Calculated properties

compound & symmetry & system & functional & result \\
\hline
tellurium(IV) oxide(010) slab & P2$_{1}$2$_{1}$2$_{1}$ & 4.9 Å film & GGA-PBE & electron affinity 2.1 eV \\
Mn-Ni-Al compound MnNiAl$_{2}$ & P4/mmm & neutral Mn-on-Ni antisite, 32-atom cell, from the pure elements & GGA-PBEsol & formation energy 1.1 eV \\
AlGaPBr & - & freestanding sheet & r²SCAN & electron affinity 4.9 eV \\
Ni$_{4}$SiGeO$_{8}$ & F-43m & - & PET-OMat-S (machine-learned potential) & volume 10 Å³/atom \\
In$_{3}$GaTeSe$_{3}$ & Cm & freestanding sheet, 2 layers & PBE+D3(BJ) & mean distance to the nearest neighbour 2.614 Å; height between the outermost atoms 13.72 Å; mean spacing of the layers 8.317 Å \\
Hf$_{2}$Si$_{2}$PI & P4mm & - & GGA-PBEsol & volume 19 Å³/atom \\
MgZnO$_{2}$ (magnesium zinc oxide) & R3m & (11-20) slab, 4.9 Å film & rigid-ion Morse (force field) & surface energy 1.3 J/m2 \\
rhombohedral bismuth triselenide & R-3m & freestanding sheet, 2 layers & HSE06@PBE & electron affinity 4.9 eV \\